First-principles data

| compound | system | method | remark | IP [eV] |
|---|---|---|---|---|
| AgNiO₂ | (100) thin film, slab thickness of about 10 Å, surface indexed in the ordered cell | r²SCAN | doubtful | 5.40 |